vdW-DF3-opt2 predicts that the (100) surface of Cu2O [Cmcm] (3.7 Å film) has an ionization potential (IP) of 5.54 eV. As measured, Cu2O (Pn-3m) has an ionisation energy of 5.15 eV (photoemission threshold).
mBEEF predicts that Y8Te [P-62m, no. 189] has a DOS within ~0.4 eV of E_F of 1.067 states/eV per atom.
OFR2 gives LaAu2Ag2 [I4/mmm] (remark: doubtful: it includes the strain energy of another functional's geometry) a formation energy of -0.46 eV per atom.
r2SCAN+D3(BJ)-ATM predicts that chlorine on the oxygen site (ClO) (site 1 of 7) in Y3TaO7 [P-1, no. 2] (1/28 substitution) has a net magnetic moment of the simulation cell (spin only) of 1 μB and a highest spin moment of any atom of 0.365 μB.